First-principles data

Crystal  Symmetry  System  Theory  Remark  Result
PtCuAl  Imm2  -  WC  -  density of states within about 0.2 eV of the Fermi level 0.295 states/eV per atom; mean Fermi velocity 9.186 10⁵ m/s
CuAl  P-6m2  -  r²SCAN  -  density of states within about 0.2 eV of the Fermi level 0.216 states/eV per atom; mean Fermi velocity 8.530 10⁵ m/s
Sc₂CuS₃Se  P-6m2  -0.75% uniaxial strain along [11-20]  PBE+D3(BJ)  -  density of states within about 0.2 eV of the Fermi level 0.324 states/eV per atom; spin polarisation near the Fermi level -43.55 %; largest spin moment on one atom 0.149 μB; energy relative to the unstrained cell 0.334 meV/atom; uniaxial stress, positive in tension -0.658 GPa
L21 Co₂MnSb  -  -  WC  doubtful  density of states within about 0.2 eV of the Fermi level 0.491 states/eV per atom; spin polarisation near the Fermi level -8.97 %
TaReS2Te2  P3m1  -  PBE+D3(BJ)  -  density of states within about 0.2 eV of the Fermi level 0.853 states/eV per atom
FeCo₂Ni  Pmm2  -  PBEsol  -  density of states within about 0.2 eV of the Fermi level 0.945 states/eV per atom; mean Fermi velocity 2.574 10⁵ m/s; spin polarisation near the Fermi level -57.95 %; largest spin moment on one atom 2.378 μB
LiRh  P-6m2  -3% biaxial strain in the (0001) plane, other dimensions held  r²SCAN  -  density of states within about 0.2 eV of the Fermi level 0.633 states/eV per atom; mean Fermi velocity 5.162 10⁵ m/s; energy relative to the unstrained cell 36.82 meV/atom; mean in-plane stress, positive in tension -15.57 GPa
Zr₄Ge₃Sn  P3m1  -  r²SCAN  -  density of states within about 0.2 eV of the Fermi level 0.554 states/eV per atom
BiNbSi2  P63mc  -  r²SCAN+D3(BJ)  -  density of states within about 0.2 eV of the Fermi level 0.423 states/eV per atom
Li₂PdSb  F-43m  -  PBE  -  density of states within about 0.2 eV of the Fermi level 0.332 states/eV per atom; mean Fermi velocity 7.704 10⁵ m/s
Zr₃Ta₃Ga₄  Amm2  -  vdW-DF-cx  -  density of states within about 0.2 eV of the Fermi level 0.706 states/eV per atom
AuNiCd₂Pb₂  F222  -  PBE  doubtful  density of states within about 0.2 eV of the Fermi level 0.538 states/eV per atom